First-principles data

With r2SCAN meta-GGA, we obtain for O vacancy near the amorphous HfO2/amorphous Al2O3 interface (layer: amorphous Al2O3, distance from interface 2: 3.1 Å, bonded atoms: 3 Al, Fermi level: VBM of a-HfO2, reference: O2 molecules) (remark: one site in one model; not checked against measurements) a formation energy for a defect charge of +1 of 3.58 eV and a formation energy for a defect charge of 0 of 6.48 eV.

With rev-vdW-DF2, we obtain for Ta(NH3)Cl2 adsorbed on N-terminated ε-TaN(10-11) (remark: this method missed its lab check) an energy of formation from Ta(s), HCl(g), NH3(g) and H2(g) of -4.83 eV.